Simulation summary

When a Hg-for-In substitution (Hg_In) in InO6Sc3 [R3] (substituted fraction x = 1/4) is calculated with GGA-PBEsol, the cell parameter a is 5.379 Å, the unit-cell parameter c is 14.35 Å, the mean dopant-site bond length (CN = 6) is 2.311 Å and the relative change in mean atomic volume is 0.811 %.

We ran HSE on O4SeTeY4 [Cmmm] (remark: doubtful: it includes the strain energy of another functional's geometry) and found that its ΔE_mix vs. I4/mmm Y2O2Te and I4/mmm Y2O2Se is 5.799 meV per atom.

When the AlInPSb(11-20) surface [P3m1] (6.4 Å thick) is calculated with GGA-PBE, the calculated direct gap E_g,dir is 0.689 eV.

We ran HSE06@PBE on a free-standing 2D crystal of Ga4SSeTe2 [Cm] (1 monolayer) (remark: doubtful) and found that its electron affinity (EA) is 3.77 eV.